Simulation summary

* L21 ScPt2In, (1 1 0) slab, ScPt2In termination above ScPt2In: r²SCAN work function Φ 4.2 eV
* Ba7TeSe5 (Cmcm, no. 63), (0 1 0) slab, a half layer of Ba termination above 2 Ba and 2 Se: r²SCAN+rVV10 work function Φ 3.0 eV
* TbIr4B4 (P42/n, no. 86), (1 0 0) slab, Tb termination above Ir: r²SCAN work function Φ 2.9 eV
* Zr2Co2In (P4/mbm, no. 127), (1 1 0) slab, 2 In termination above Zr: r²SCAN work function Φ 4.5 eV
* ZrCr2 (I41/amd, no. 141), (1 0 1) slab, a half layer of Cr termination above Zr: r²SCAN work function Φ 3.1 eV
* LaZn2InAl (I-4m2, no. 119), (1 0 1) slab, a half layer of La termination above Al: r²SCAN work function Φ 3.1 eV
* ZrTi3N4 (Pm-3m, no. 221), (2 1 0) slab, ZrTiN2 termination above Ti2N2: r²SCAN work function Φ 2.4 eV
* PbLa3I3 (I4132, no. 214), (2 1 1) slab, I (out of PbLa3I3) termination above a half layer of La4I4, PbLa3I2 (out of PbLa3I3) and Pb2La2I2: r²SCAN+rVV10 work function Φ 2.8 eV
* NdAuSn (P63/mmc), (21-30) surface, ending in half a plane of Nd over AuSn: r²SCAN work function Φ 3.5 eV
* BaIrZnGa2 (P4/mmm, no. 123), (1 0 0) slab, BaGa termination above IrZnGa: r²SCAN work function Φ 2.6 eV
* LaNiPtGa2 (P4/nmm), (001) surface, ending in Ga over 2 Ni: r²SCAN work function Φ 4.6 eV
* BaIr2In9 (P6/mmm, no. 191), (11-20) slab, 2 In termination above 2 In and BaIr2In3: r²SCAN work function Φ 4.2 eV